Formula  Symmetry  Functional  Shear modulus [GPa]  Young's modulus [GPa]
tetragonal Ba8As5Cl  I-4  r2SCAN+rVV10  19  48
monoclinic LiLa(CN2)2  P2_1/m  r2SCAN  28  75